Calculated properties

Crystal; Method; Incompressibility [GPa]
C15 ZrNi₂; r2SCAN; 181